Simulation summary

Within HSE06 with spin-orbit coupling, tetragonal Pd3SeS2 (#131) is found to have a band gap by HSE06 with spin-orbit coupling of 0.58 eV and an inversion energy by HSE06 (negative if inverted) of 0.83 eV. Within HSE06 with spin-orbit coupling, cubic Ir2CdTe4 (#227) is found to have a band gap by HSE06 with spin-orbit coupling of 0.74 eV and an inversion energy by HSE06 (negative if inverted) of 1.37 eV. SnPo (Fm-3m) was studied in HSE06 with spin-orbit coupling, where its band gap by HSE06 with spin-orbit coupling equals 0.00 eV and its inversion energy by HSE06 (negative if inverted) equals -0.67 eV. Within HSE06 with spin-orbit coupling, HfSe5 (Pmmn) is found to have a band gap by HSE06 with spin-orbit coupling of 0.14 eV and a topological band gap by HSE06 of 0.14 eV.